Calculated properties

## InCu5Si2Se8 (P1, triclinic)
HSEsol results
calculated E_g: 0.74 eV